Calculated properties

Task: estimate the DFT (PBEsol) result for ZrRuC (P-62m).
Answer: lowest zone-center optical phonon frequency (negative if imaginary) 140.1 cm^-1

Task: estimate the DFT (PBEsol) result for tetragonal lithium orthoniobate (I4/mmm).
Answer: lowest zone-center optical phonon frequency (negative if imaginary) -136.8 cm^-1

Q: What does CHGNet 0.3.0 (machine-learned potential) give for orthorhombic PdPtNi2V2 (Pmm2) (ε_biax = -1.5% in the (100) plane, all other strains zero)?
A: The lowest zone-center optical phonon frequency (negative if imaginary) is 39.19 cm^-1.

Q: What does PET-OMat-S (machine-learned potential) give for tetragonal CuZrHf (P4/mmm)?
A: The lowest zone-center optical phonon frequency (negative if imaginary) is 62.14 cm^-1.